- reaction RuCp2* → Ru(Cp)* + (Cp)* on Ru(0001) precovered with 10.1 H per nm², 1.59 nm² cell: r2SCAN+rVV10//rev-vdW-DF2 (remark: the same calculation in rev-vdW-DF2 missed its lab check on clean surfaces' barriers; the search may have missed a lower arrangement of the layer; DFT didn't follow the whole path; the clean surface's value is doubtful) energy of the transition state less that on the clean surface, both relative to the gas 0.41 eV
- loss of one H atom from adsorbed HCOOH to the Rh(111) surface, leaving HCOO* and H*, at a CO precoverage of 6.0 per nm², 1.01 nm² cell: rev-vdW-DF2 (remark: this method missed its lab check on clean surfaces' barriers; the clean surface's value is doubtful) energy of the transition state less that on the clean surface, both relative to the gas -0.07 eV
- reaction MoH2Cp2* + H* → MoHCp2* + H2* on Mo(110) precovered with 11.4 H per nm², 1.75 nm² cell: optB88-vdW//rev-vdW-DF2 (remark: the same calculation in rev-vdW-DF2 missed its lab check on clean surfaces' barriers; the barrier may be far too high, as the path may not begin at the reactant's lowest pose; the clean surface's value is doubtful; the clean surface's cell may differ in width) energy of the transition state less that on the clean surface, both relative to the gas 1.07 eV